Meep, on r2SCAN with the gap of HSE06 gives orthorhombic Tl$_{2}$AgICl$_{2}$ [Cmmm, orthorhombic] a wire-grid PER at 193 nm of 23.6 dB and a wire-grid transmittance T at λ = 193 nm of 28 %.
HSE06 hybrid DFT predicts that orthorhombic SrTeO$_{3}$ [Pbcn, orthorhombic] has a net magnetization of 0.00 μ_B/atom.
r2SCAN meta-GGA predicts that orthorhombic Zr$_{3}$AlN [Cmcm, orthorhombic] has a crystal density of 5.97 g/cm3, an energy relative to competing phases of -44 meV per atom, an E$_{coh}$ of 6.19 eV/atom and a D(E$_{F}$) of 0.51 per eV per atom.
r2SCAN meta-GGA gives the (1-11) surface of Ba2Mn3GaGeAs3 [P1] a surface energy γ of 0.59 J/m^2.